Simulation summary

According to DFT-LDA, S (Cmme) (at 1.5 GPa) has a lowest optical phonon at the zone centre (negative if imaginary) of 93.39 cm⁻¹.
At the HSE06 hybrid DFT level, AgCu2Bi (Pmmn) shows a lowest optical phonon at the zone centre (negative if imaginary) of 48.10 cm⁻¹.
According to MACE-MPA-0+D3(BJ) (machine-learned potential), CsZn4P2As (P4/mmm) has a lowest optical phonon at the zone centre (negative if imaginary) of 51.52 cm⁻¹.
According to GGA-PBEsol, Ti2Si3C5 (Imm2) has a lowest optical phonon at the zone centre (negative if imaginary) of 160.3 cm⁻¹, a mean lattice thermal conductivity at 300 K of 68.44 W/(m K) and a mean lattice thermal conductivity at 300 K with a single isotope of each element of 74.18 W/(m K).
At the HSE06 hybrid DFT level, L10 VIr (P4/mmm) (under +3.6% shear between [110] and [001]) shows a lowest optical phonon at the zone centre (negative if imaginary) of 169.2 cm⁻¹.
At the SevenNet-0 (machine-learned potential) level, strontium palladium oxide (SrPdO3) (P6322) shows a lowest optical phonon at the zone centre (negative if imaginary) of 36.19 cm⁻¹.
At the EAM (force field) level, the Pt-Au-Cu compound Pt3Au2Cu (P-3m1) shows a lowest optical phonon at the zone centre (negative if imaginary) of 30.45 cm⁻¹.
According to GGA-PBEsol, hafnium tantalum niobium carbide (HfTaNbC2) (Imm2) ((001) plane strained biaxially by +2%, remaining dimensions unchanged) has a lowest optical phonon at the zone centre (negative if imaginary) of 118.2 cm⁻¹.
According to r2SCAN meta-GGA, Sn3Si5 (P-43m) has a lowest optical phonon at the zone centre (negative if imaginary) of 74.87 cm⁻¹.
At the SevenNet-0 (machine-learned potential) level, NiCd (Pnma) shows a lowest optical phonon at the zone centre (negative if imaginary) of 49.38 cm⁻¹.
At the GGA-PBEsol level, the Y-Zn-In compound Y2ZnIn (Fm-3m) (+0.5% equibiaxial strain in (110)) shows a lowest optical phonon at the zone centre (negative if imaginary) of 105.0 cm⁻¹.
At the HSE06 hybrid DFT level, In5Al2As4P3 (R3m) (+6.75% shear strain between [1-100] and [0001]) shows a lowest optical phonon at the zone centre (negative if imaginary) of 28.34 cm⁻¹.
According to MACE-MPA-0+D3(BJ) (machine-learned potential), MgTa2O6 (P42/mnm) (+1.6% uniaxial strain along [110]) has a lowest optical phonon at the zone centre (negative if imaginary) of 11.96 cm⁻¹.
At the MACE-MPA-0 (machine-learned potential) level, CoNi2Ga (P4/mmm) (-3% uniaxial strain along [001], other dimensions held) shows a lowest optical phonon at the zone centre (negative if imaginary) of 164.4 cm⁻¹.
At the HSE06 hybrid DFT level, ZrSi2C3 (Imm2) (+1.5% uniaxial strain along [010]) shows a lowest optical phonon at the zone centre (negative if imaginary) of 179.0 cm⁻¹.
At the r2SCAN meta-GGA level, In2Al3N3P2 (R3m) shows a lowest optical phonon at the zone centre (negative if imaginary) of 50.12 cm⁻¹.
According to WC, Ca2MgTe2S (Immm) has a lowest optical phonon at the zone centre (negative if imaginary) of -133.8 cm⁻¹.
At the HSE06 hybrid DFT level, the Ca-Ni-Li-Zn compound CaNi2LiZn2 (P-3m1) shows a lowest optical phonon at the zone centre (negative if imaginary) of 55.61 cm⁻¹.
At the HSE06 hybrid DFT level, lanthanum rhodium arsenide (LaRhAs) (I41md) (-2.25% equibiaxial strain in (001)) shows a lowest optical phonon at the zone centre (negative if imaginary) of 73.51 cm⁻¹.
At the GGA-PBEsol level, AlNO4 (I-4) shows a lowest optical phonon at the zone centre (negative if imaginary) of 177.4 cm⁻¹, a mean lattice thermal conductivity at 300 K of 7.595 W/(m K), a lattice thermal conductivity across the c axis at 300 K of 8.526 W/(m K), a lattice thermal conductivity along the c axis at 300 K of 5.732 W/(m K) and a mean lattice thermal conductivity at 300 K with a single isotope of each element of 7.600 W/(m K).
At the GGA-PBEsol level, the Gd-Ni-Ag compound Gd3NiAg2 (P4/mmm) shows a lowest optical phonon at the zone centre (negative if imaginary) of 42.71 cm⁻¹.
According to r2SCAN+D3(BJ), CoAsO4 (C2/m) (-1.2% equibiaxial strain in (100)) has a lowest optical phonon at the zone centre (negative if imaginary) of 243.4 cm⁻¹.
At the MACE-MPA-0 (machine-learned potential) level, the Ti-Mo-Pt compound TiMo2Pt (P42/mmc) shows a lowest optical phonon at the zone centre (negative if imaginary) of 23.56 cm⁻¹.
According to r2SCAN meta-GGA, HgCd2Zn3Te6 (P3m1) has a lowest optical phonon at the zone centre (negative if imaginary) of 17.57 cm⁻¹.
According to GGA-PBEsol, cesium lead bromide (Cs2PbBr4) (C2/m) (+2% equibiaxial strain in (010)) has a lowest optical phonon at the zone centre (negative if imaginary) of 36.21 cm⁻¹, a mean electronic relative permittivity of 3.678 and a long-wavelength refractive index (mean over directions) of 1.918.
At the r2SCAN meta-GGA level, the Sr-Pd-In compound Sr2Pd3In (R-3m) shows a lowest optical phonon at the zone centre (negative if imaginary) of 55.42 cm⁻¹.
According to GGA-PBEsol, WTi2C2Si (P63/mmc) has a lowest optical phonon at the zone centre (negative if imaginary) of 65.49 cm⁻¹, a resistivity from phonons at 300 K (in the basal plane) of 23.05 μΩ cm, a resistivity from phonons at 300 K (along c) of 29.38 μΩ cm, an electron-phonon coupling constant λ of 0.685 and an electrons' mean free path at 300 K of 4.652 nm.
At the DFT-LDA level, tetradymite-type Bi2Se2Te (-1.5% equibiaxial strain in (0001)) shows a lowest optical phonon at the zone centre (negative if imaginary) of 46.19 cm⁻¹.
At the GGA-PBEsol level, Ti2CrN (R-3m) shows a lowest optical phonon at the zone centre (negative if imaginary) of 89.08 cm⁻¹.
At the PET-OMat-S (machine-learned potential) level, Cd2Ge2AsP3 (C2) (+1% uniaxial strain along [100]) shows a lowest optical phonon at the zone centre (negative if imaginary) of 55.58 cm⁻¹.
According to PET-OMat-S (machine-learned potential), Sr2Na2NiO2Se2 (I4/mmm) has a lowest optical phonon at the zone centre (negative if imaginary) of 62.90 cm⁻¹.
According to HSE06 hybrid DFT, silver sodium tin bromide (AgNaSn2Br6) (R3) has a lowest optical phonon at the zone centre (negative if imaginary) of 27.49 cm⁻¹.